DFT results

| Crystal | Symmetry | Theory | Result |
|---|---|---|---|
| Cs<sub>2</sub>PtBr<sub>2</sub>F<sub>4</sub> | I4/mmm | r²SCAN+rVV10 | distance to the next valence band 0.00 eV |
| La6Bi3SbSe2 | C2/m | r²SCAN+rVV10 | energy of formation -1.66 eV per atom |
| Pt<sub>9</sub>Al<sub>2</sub>Sn | P4/mmm | r²SCAN | mean Bader charge (Pt) -0.62 e; mean Bader charge (Al) 2.17 e; mean Bader charge (Sn) 1.21 e |
| Ca<sub>2</sub>Rh<sub>2</sub>Sn | C2/c | r²SCAN | interband ε2 (0.5 eV) 46; interband ε2 (0.75 eV) 36; interband ε2 (1 eV) 29; interband ε2 (1.25 eV) 24; interband ε2 (1.5 eV) 22; interband ε2 (2 eV) 19 |
| C<sub>14</sub>H<sub>10</sub>CuN<sub>6</sub>O<sub>4</sub> | Cc | r²SCAN+rVV10 | other spins edge below the valence band top 0.48 eV; other spins edge above the conduction band bottom 1.29 eV |
| NbVC2 | R-3m | r²SCAN | shear modulus 214 GPa; Young's modulus 512 GPa; Poisson ratio 0.20; density 6.88 g/cm³; hydrostatic bulk modulus 283 GPa; universal anisotropy index 0.06 |
| AcZn3N3 | P63/m | r²SCAN | energy of formation -0.46 eV per atom |
| Li<sub>3</sub>Y(BO<sub>3</sub>)<sub>2</sub> | P2<sub>1</sub>/c | r²SCAN | mean electron mass 0.67 electron masses |
| Rb<sub>4</sub>PbO<sub>4</sub> | P-1 | r²SCAN | electron mass (at 29° from [1−10]) 0.52 m_e; electron mass (at 19° from [1−1−1]) 0.54 m_e; electron mass (at 19° from [110]) 0.55 m_e |
| NbSi | P2<sub>1</sub>3 | r²SCAN | field gradient Vzz (Nb) 0.82 ×10²¹ V/m²; field gradient's asymmetry (Nb) 0.00; quadrupole coupling size (Nb) 6.31 MHz; highest NQR line (Nb) 1.05 MHz; field gradient Vzz (Si) -3.19 ×10²¹ V/m²; field gradient's asymmetry (Si) 0.00 |
| Ru<sub>2</sub>Be<sub>3</sub> | P4/mbm | r²SCAN | states at the Fermi level 0.074 per eV per atom |
| LaAcRh<sub>4</sub> | F-43m | r²SCAN | states at Fermi level with spin-orbit coupling 0.43 per eV per atom |
| PbPdIrO6 | P-31c | r²SCAN | volume 13.5 Å³ per atom |
| TlCoTaS<sub>3</sub> | P2<sub>1</sub>/m | HSE | theoretical least direct gap 0.88 eV |
| BaZrIr | P4/nmm | r²SCAN | states at Fermi level with spin-orbit coupling 0.96 per eV per atom |
| Ca<sub>2</sub>AlSbO<sub>6</sub> | P2<sub>1</sub>/c | r²SCAN | hole mass (at 6° from c) 2.1 m_e; hole mass (at 6° from the normal to the bc plane) 2.1 m_e; hole mass (along b) 3.1 m_e |